NaOsTeO6 [No. 13] | r²SCAN+rVV10 | crystal density: 6.27 g/cm³ | cohesive energy: 4.55 eV/atom
KOH·5H2O [Cmm2] | r²SCAN+rVV10 | crystal density: 1.85 g/cm³ | formation energy with respect to competing phases: 21 meV/atom | cohesive energy: 3.57 eV/atom
Rb2LiCrI6 [No. 164] | r²SCAN | crystal density: 4.17 g/cm³ | formation energy with respect to competing phases: 9 meV/atom | cohesive energy: 2.63 eV/atom
BiCuF6 [P-31c] | r²SCAN | crystal density: 5.66 g/cm³ | formation energy with respect to competing phases: 38 meV/atom | cohesive energy: 3.53 eV/atom
ordered In0.5Al0.5N [No. 8] | r²SCAN | crystal density: 5.53 g/cm³ | formation energy with respect to competing phases: 28 meV/atom | cohesive energy: 4.73 eV/atom
Y12Ni2Zn5 [No. 71] | r²SCAN | crystal density: 5.18 g/cm³ | formation energy with respect to competing phases: 62 meV/atom | cohesive energy: 3.71 eV/atom | electronic density of states at the Fermi level N(EF): 0.45 per eV per atom
KAlTe2 [I4/mcm] | GGA-PBE | crystal density: 3.97 g/cm³ | cohesive energy: 3.08 eV/atom
K3Ba3VAs4 [P63mc] | r²SCAN | crystal density: 3.87 g/cm³ | formation energy with respect to competing phases: 12 meV/atom | cohesive energy: 3.20 eV/atom
magnesium telluride (MgTe) [No. 58] | r²SCAN+rVV10 | crystal density: 3.74 g/cm³ | cohesive energy: 3.15 eV/atom; vs lab value: MgTe (phase not stated): cohesive energy = 571 kJ/mol (heats of formation); MgTe (wurtzite, P63mc): density = 3.85 g/cm³
Ce2Mn2Zn15 [No. 166] | r²SCAN | crystal density: 7.41 g/cm³ | formation energy with respect to competing phases: 7 meV/atom | cohesive energy: 2.17 eV/atom | electronic density of states at the Fermi level N(EF): 0.45 per eV per atom
Ru2VSb [No. 225] | r²SCAN | crystal density: 10.33 g/cm³ | formation energy with respect to competing phases: 72 meV/atom | cohesive energy: 5.17 eV/atom
Fe3V3O10 [P1] | r²SCAN+U | crystal density: 4.84 g/cm³ | formation energy with respect to competing phases: 19 meV/atom
Li6GeCN2 [Imm2] | r²SCAN+rVV10 | crystal density: 2.83 g/cm³ | formation energy with respect to competing phases: 316 meV/atom | cohesive energy: 3.35 eV/atom
AgScTe2 [No. 166] | r²SCAN+rVV10 | crystal density: 6.41 g/cm³ | formation energy with respect to competing phases: 62 meV/atom | cohesive energy: 3.97 eV/atom
BaAu2O4 [No. 88] | GGA-PBE | crystal density: 8.92 g/cm³ | formation energy with respect to competing phases: -217 meV/atom | cohesive energy: 4.01 eV/atom
GdMgIn [No. 194] | r²SCAN | crystal density: 6.44 g/cm³ | formation energy with respect to competing phases: 19 meV/atom | cohesive energy: 3.18 eV/atom | electronic density of states at the Fermi level N(EF): 0.49 per eV per atom
CaScIrO6 [No. 4] | r²SCAN+rVV10 | crystal density: 5.43 g/cm³ | formation energy with respect to competing phases: 108 meV/atom | cohesive energy: 5.57 eV/atom | electronic density of states at the Fermi level N(EF): 0.40 per eV per atom
Cu2CrO4 [I41/amd] | r²SCAN | crystal density: 5.43 g/cm³ | formation energy with respect to competing phases: 74 meV/atom | cohesive energy: 4.53 eV/atom | electronic density of states at the Fermi level N(EF): 0.21 per eV per atom
Li2MnF4 [No. 1] | r²SCAN | crystal density: 3.19 g/cm³ | formation energy with respect to competing phases: 53 meV/atom | cohesive energy: 4.41 eV/atom
BaRu4As12 [No. 204] | GGA-PBE | crystal density: 7.41 g/cm³ | cohesive energy: 4.22 eV/atom | electronic density of states at the Fermi level N(EF): 0.27 per eV per atom
CsCuO [No. 123] | r²SCAN | crystal density: 4.96 g/cm³ | cohesive energy: 3.42 eV/atom
Cs2TlAlF6 [No. 225] | GGA-PBE | crystal density: 5.19 g/cm³ | formation energy with respect to competing phases: -13 meV/atom | cohesive energy: 4.32 eV/atom
barium indate (Ba2In2O5) [No. 46] | GGA-PBE | crystal density: 6.15 g/cm³ | formation energy with respect to competing phases: -10 meV/atom | cohesive energy: 4.71 eV/atom
Ce3ThO8 [No. 65] | r²SCAN | crystal density: 7.87 g/cm³ | formation energy with respect to competing phases: 7 meV/atom | cohesive energy: 7.21 eV/atom
elpasolite Cs2KInF6 [Fm-3m] | r²SCAN | crystal density: 4.46 g/cm³ | formation energy with respect to competing phases: -39 meV/atom | cohesive energy: 4.01 eV/atom
Sr4Fe3ZrO12 [R-3] | r²SCAN+U | crystal density: 5.51 g/cm³ | formation energy with respect to competing phases: 25 meV/atom | electronic density of states at the Fermi level N(EF): 0.11 per eV per atom
EuPtGaSn [No. 36] | r²SCAN | crystal density: 10.12 g/cm³ | formation energy with respect to competing phases: 23 meV/atom | cohesive energy: 4.33 eV/atom | electronic density of states at the Fermi level N(EF): 0.52 per eV per atom
KAuSe2 [No. 127] | GGA-PBE | crystal density: 5.58 g/cm³ | formation energy with respect to competing phases: -28 meV/atom | cohesive energy: 2.89 eV/atom
Li2ZnO2 [No. 43] | r²SCAN | crystal density: 3.79 g/cm³ | formation energy with respect to competing phases: 40 meV/atom | cohesive energy: 3.89 eV/atom
Rb2Mn3Te4 [Ibam] | GGA-PBE | crystal density: 4.68 g/cm³ | formation energy with respect to competing phases: -64 meV/atom | cohesive energy: 3.12 eV/atom
GdPdPt2 [No. 123] | r²SCAN | crystal density: 15.55 g/cm³ | formation energy with respect to competing phases: -10 meV/atom | cohesive energy: 5.84 eV/atom | electronic density of states at the Fermi level N(EF): 0.57 per eV per atom
SrTiN2 [No. 14] | r²SCAN | crystal density: 4.14 g/cm³ | formation energy with respect to competing phases: 88 meV/atom | cohesive energy: 5.54 eV/atom